Task: estimate the PBE+D3(BJ) result for the (010) surface of Ca2SnO4 [Pbam] (4.8 Å film).
Answer: ionization potential (IP) 4.85 eV

Task: estimate the MACE-MPA-0 (machine-learned potential) result for a neutral O vacancy in KO3Br [R3m] (45-atom cell, from the pure elements).
Answer: formation enthalpy 1.00 eV